DFT results

PBE predicts that Cu₂NiSn (space group Amm2, No. 38) has a density of states within about 0.2 eV of the Fermi level of 0.443 states/eV per atom.